Simulation summary

Y3SbSe2 (space group Immm) by BEEF-vdW → N(E) within ~0.2 eV of E_F 0.456 states/eV per atom
CdPt5P (space group P4/mmm) by LDA → N(E) within ~0.2 eV of E_F 0.434 states/eV per atom
Pb2MgSn2S5 (space group R-3m), with the lattice vectors of Pb2CdSn2S5 by GGA-PBEsol → N(E) within ~0.2 eV of E_F 0.018 states/eV per atom
Cu2Al (space group Fm-3m) by r²SCAN → N(E) within ~0.2 eV of E_F 0.376 states/eV per atom, ⟨v_F⟩ 11.43 10⁵ m/s
TaRh (space group P4/nmm) by MS-PBEl → N(E) within ~0.2 eV of E_F 0.862 states/eV per atom, ⟨v_F⟩ 3.912 10⁵ m/s
NiCuSn4 (space group P4/mmm) by rSCAN → N(E) within ~0.2 eV of E_F 0.340 states/eV per atom
W2TiSiC4 (space group P3m1) by r²SCAN+rVV10 → N(E) within ~0.2 eV of E_F 0.464 states/eV per atom
Ba2PdCu (space group R3m) by TPSS → N(E) within ~0.2 eV of E_F 0.900 states/eV per atom
CuGePSe (space group R3m) by HSEsol → N(E) within ~0.2 eV of E_F 0.031 states/eV per atom
Ti3S (space group R-3c) by r²SCAN → N(E) within ~0.2 eV of E_F 0.925 states/eV per atom
HfAlSi (space group P-62m) by r²SCAN+SOC → N(E) within ~0.2 eV of E_F 0.547 states/eV per atom
CrMoPd8 (space group P4/m), with the lattice vectors of CrMoNi8 by r²SCAN+rVV10 → N(E) within ~0.2 eV of E_F 0.624 states/eV per atom